HSE run on Bi1 Ge2 In1 Te5 (Cm) finished: electron effective mass m* = 0.36 m₀
LDA run on zinc blende PbSe finished: maximum phonon frequency at Γ (simulation cell) = 138.2 cm⁻¹
PBEsol+D4+SOC run on Na2ThSb2 (P-3m1) finished: c33 = 53.74 GPa, c44 = 21.66 GPa, Poisson's ratio (Hill) = 0.280, longitudinal sound speed in the polycrystalline material = 3.421 km s⁻¹, transverse sound velocity vt of the polycrystalline aggregate = 1.891 km s⁻¹, Debye temperature from elastic constants = 201.4 K
GGA-PBEsol run on gold arsenide AuAs (Imma), on the lattice of AuP finished: DOS within ~0.2 eV of EF = 0.039 states/eV per atom
PET-OMAD-S (machine-learned potential) run on magnesium mercury sulfide Mg3HgS4 (P-43m) finished: longitudinal sound speed in the polycrystalline material = 4.681 km s⁻¹, transverse sound velocity vt of the polycrystalline aggregate = 2.141 km s⁻¹, Debye temperature from elastic constants = 252.1 K
HSE run on lanthanum cobalt platinum arsenide LaCoPtAs2 (I-4m2) finished: net spin moment = 0.4 Bohr magnetons per atom
LDA run on stannite-type Cu2HgSiTe4 (remark: without LO-TO splitting) finished: highest phonon wavenumber at q = 0 (without LO–TO splitting) = 353 cm⁻¹
HSE run on NiAl5 intermetallic (P-3m1) finished: calculated Eg = 0.0 eV
r²SCAN run on Au3Cd intermetallic (Pm-3m) finished: length of lattice vector a = 4.163 Å, density ρ = 16.19 g/cc, average nearest-neighbor distance = 2.944 Å
PBEsol+D3(BJ) run on rubidium lanthanum bismuth sulfide Rb2LaBiS4 (P2/m) finished: volume = 28 Å^3/atom
HSE run on Ge1 Si4 Sn1 (P3m1) finished: calculated Eg^dir = 0.859 eV, reciprocal of the direction-averaged inverse hole effective mass = 0.178 m₀
optB88-vdW run on Ti2Si (P-62m) finished: DOS within ~0.2 eV of EF = 0.626 states/eV per atom
WC run on Ge1 S1 Sc2 (P63/mmc) finished: DOS within ~0.2 eV of EF = 0.344 states/eV per atom
vdW-DF3-opt1 run on B19 MoPt finished: DOS within ~0.2 eV of EF = 0.730 states/eV per atom, average electron speed at the Fermi level = 3.741 10⁵ m/s
rVV10 run on Hf2 Se4 Te2 W1 (P3m1) finished: formation enthalpy = -0.7 eV atom⁻¹
r2SCANh run on Cd3ZnS2Te2 (P3m1), at 3 GPa finished: calculated Eg = 1.1 eV
r²SCAN run on Ti3Co2Ga3 (P-62m) finished: volume = 14 Å^3/atom
WC run on B2 NiMn, +1.5% uniaxial strain along [111] finished: calculated Eg = 0.0 eV; vs experimental value: unstrained NiMn (L1_0, P4/mmm): band gap = 0 eV (a metal, no gap)
PET-MAD-S 1.6 (machine-learned potential) run on indium gallium arsenide In4GaAs5 (I-4) finished: K0 = 56 GPa
HSE run on Al6 As1 In1 P6 (R3m), on the lattice of GaAl6P6As finished: average nearest-neighbor distance = 2.359 Å, mean distance between the indium site and the 4 closest atoms = 2.472 Å
revM06 run on Cl5 Fr2 Nb1 Se1 (I4mm) finished: calculated Eg = 4.5 eV
MN12-SX run on strontium cadmium oxide SrCdO2 (P4/mmm), on the lattice of SrCaO2 finished: calculated Eg = 1.3 eV
PET-MAD-S 1.6 (machine-learned potential) run on BaMgAg2Ga intermetallic (Imm2) (remark: doubtful: it relaxed to a cell whose proportions differ from the given one's by over 8%) finished: K0 = 47 GPa
r²SCAN run on Br2 Cs1 I4 In2 Y1 (P1) finished: volume = 47 Å^3/atom